Within r²SCAN+rVV10, a (0001)-oriented surface of ScTlSe2 (R-3m) (another cut) (remark: may be polar) is found to have a surface energy per unit area of 0.82 J/m^2. Ta3ScO6 (P6_3/mcm) (temperature: 300) was studied in Boltzmann equation in PET-MAD, on a structure that the potential relaxed and DFT didn't, where its ratio of coherences' conductivity κ_C to total lattice thermal conductivity at 300 K (Boltzmann equation, machine-learned force field) equals 0.56 %, its fraction of the scattering of heat-carrying phonons arising from four-phonon (4ph) processes at 300 K in a Boltzmann transport calculation with a machine learning interatomic potential (MLIP) equals 4.9 %, its mean free path above which phonons carry half of the heat at 300 K (Boltzmann transport, machine-learned potential) equals 107.5 nm, its BTE-calculated a-axis lattice thermal conductivity κ_L at T = 300 K using a machine learning potential (MLP) equals 52.17 W m⁻¹ K⁻¹, its κ_lat along the b axis at 300 K from the phonon Boltzmann equation with a machine-learned potential equals 52.17 W m⁻¹ K⁻¹ and its c-axis lattice thermal conductivity at 300 K from the Boltzmann transport equation with a machine-learned potential equals 9.10 W m⁻¹ K⁻¹.